Crystal & Space group & System & Functional & Remark & Result & experiment \\
\hline
1T-CCl₂Sc₂ & - & - & r2SCAN+SOC & doubtful & direction-averaged hole mass mh (harmonic mean) 1.034 m₀ & - \\
CdCl₆K₂Sn & R3 & same cell size and shape as K₂CdSnBr₆ & HLE16 & - & direction-averaged hole mass mh (harmonic mean) 2.110 m₀ & - \\
C2H6Cd & P21/c & - & r2SCAN+D3(BJ) & - & direction-averaged hole mass mh (harmonic mean) 1.371 m₀ & - \\
Ca₅Ir₂MgO₁₂ & P1 & - & DFT (r2SCAN) & doubtful & direction-averaged hole mass mh (harmonic mean) 2.649 m₀ & - \\
Al₃AsGa₂Sb₄ & Cm & uniaxial [010] strain of +1% & DFT (PBEsol) & - & direction-averaged hole mass mh (harmonic mean) 0.102 m₀; E_strained − E_unstrained 0.665 meV atom⁻¹; longitudinal stress in uniaxial tension (+) or compression (−) 0.795 GPa & - \\
O₇Sr₂Ta₂ & Cmc2₁ & uniaxial [010] strain of -0.75% & DFT (PBEsol) & doubtful & direction-averaged hole mass mh (harmonic mean) 1.874 m₀ & - \\
Al₂InP₃ & C2/m & at p = 1 GPa & DFT (r2SCAN) & doubtful & direction-averaged hole mass mh (harmonic mean) 0.364 m₀ & - \\
LiH3NCl & P21 & - & rev-vdW-DF2 & - & direction-averaged hole mass mh (harmonic mean) 1.767 m₀; VRH shear modulus G 7.92 GPa; E_Hill 20.52 GPa; Poisson's ratio νH in the Hill approximation 0.296; polycrystalline longitudinal sound velocity 4.401 km s⁻¹ & - \\
Sr4ZnCdSi4O2S12 & P-4 & - & r2SCAN+D3(BJ)-ATM & - & direction-averaged hole mass mh (harmonic mean) 1.255 m₀ & - \\
Na₂O₄RbV & I4̄2m & same cell size and shape as KNa₂VO₄ & DFT (PBEsol) & doubtful & direction-averaged hole mass mh (harmonic mean) 3.248 m₀ & - \\
CN6O & Pnma & +2.25% biaxial strain in the (001) plane, other dimensions held & rev-vdW-DF2 & doubtful & direction-averaged hole mass mh (harmonic mean) 3.488 m₀ & - \\
Ag₆CsRbTe₄ & C2/m & uniaxial [001] strain of +1.6% & DFT (PBEsol) & doubtful: the result may have an error that comes from the set-up or the analysis & direction-averaged hole mass mh (harmonic mean) 0.468 m₀ & - \\
KNaLiAg3P2 & R3m & - & MS2 & - & direction-averaged hole mass mh (harmonic mean) 0.232 m₀ & - \\
F₆MnZn & P312 & - & DFT (PBEsol) & doubtful & direction-averaged hole mass mh (harmonic mean) 5.714 m₀ & - \\
BrI & Cmcm & (001) in-plane biaxial strain of -3%, no out-of-plane cell relaxation & HSE06+D3 & doubtful & direction-averaged hole mass mh (harmonic mean) 1.365 m₀ & - \\
SSeTe₂Zn₄ & Cm & - & DFT (PBEsol) & - & direction-averaged hole mass mh (harmonic mean) 0.255 m₀ & - \\
Sn4Hg2S3Te3 & Pm & - & DFT (PBEsol) & - & direction-averaged hole mass mh (harmonic mean) 0.350 m₀ & - \\
zinc-blende InP & F-43m & +6.75% shear strain between [001] and [110] & TASK & - & direction-averaged hole mass mh (harmonic mean) 0.239 m₀ & unstrained InP (F-43m): hole mass = 0.4 m_e (298 K) \\
Ba₂GeSiTe₆ & P1̄ & ordered, space group P1̄, 100% unlike pairs & DFT (PBEsol) & doubtful & direction-averaged hole mass mh (harmonic mean) 0.399 m₀ & - \\
Sc6WO12 & R-3 & - & revTPSS & doubtful & direction-averaged hole mass mh (harmonic mean) 1.024 m₀ & - \\
In₄S₂SeTe & P1 & - & rev-vdW-DF2 & - & direction-averaged hole mass mh (harmonic mean) 0.155 m₀; relative energy taking the Cm atomic ordering with 50% unlike-species pairs as zero -1.467 meV atom⁻¹ & - \\
Ge2S3Se & Cm & - & HLE17 & doubtful & direction-averaged hole mass mh (harmonic mean) 2.384 m₀ & - \\
KH2PO3S & Cm & +3% biaxial strain in the (001) plane & DFT (PBEsol) & doubtful & direction-averaged hole mass mh (harmonic mean) 7.180 m₀ & - \\
F₆LiNRb₂ & Fm3̄m & - & DFT (r2SCAN) & doubtful & direction-averaged hole mass mh (harmonic mean) 3.670 m₀ & - \\